Zr6MnRu3Al2O2 [Imm2] | PBEsol+DMFT at 600 K with a fixed double counting, paramagnetic | paramagnetic DMFT band gap 0.0 eV | m*/m_band (DMFT) 1.66 | γ_DMFT per f.u. 40.8 mJ/(mol K²) | DMFT local moment μ_loc (instantaneous) 2.72 μB | DMFT persistent local moment 1.87 μB
cubic perovskite BaRuO3 [Pm-3m], double counting: following, kelvin: 600 | r2SCAN+DMFT at 600 K, paramagnetic | paramagnetic DMFT band gap 0.0 eV | largest long-lived local moment along one axis in paramagnetic DMFT 0.99 μB | max. local √⟨m_z²⟩ (DMFT) 1.75 μB
ZrNb5C6 [C2/m] | r2SCAN+DMFT at 600 K with a fixed double counting, paramagnetic | paramagnetic DMFT band gap 0.0 eV | m*/m_band (DMFT) 1.05 | γ_DMFT per f.u. 10.3 mJ/(mol K²) | max. local √⟨m_z²⟩ (DMFT) 1.64 μB | largest long-lived local moment along one axis in paramagnetic DMFT 0.05 μB
Ni2O [Pn-3m], u: 13.0, double counting: following, bands: r2scan, kelvin: 600 | r2SCAN+DMFT at 600 K with U = 13 eV, paramagnetic | paramagnetic DMFT band gap 0.0 eV | largest long-lived local moment along one axis in paramagnetic DMFT 0.36 μB | max. local √⟨m_z²⟩ (DMFT) 0.98 μB